{"formula": "NiAl growth on the Al-terminated NiAl(100) surface by thermal ALD with sequential pulses of Ni(iPr-MeAMD)2 and then Al(CH₃)₃", "case": "doses: 10 Pa for 2 s then 100 Pa for 10 s, with 5 s purges, iPr-amd: N,N'-diisopropylacetamidinate", "xc": "a mean-field microkinetic model on RPBE//rev-vdW-DF2 (worse than guessing on published processes)", "remark": "this model missed its lab check; the model has no sink for the precursor's carbon, so any that stays limits growth; the cycles deposit an excess of the co-reactant's metal, with solid C favoured; the co-reactant alone keeps depositing its own metal", "net Al growth per cycle (400 °C) [atoms/nm²]": 12, "net Ni growth per cycle (400 °C) [atoms/nm²]": 0.00}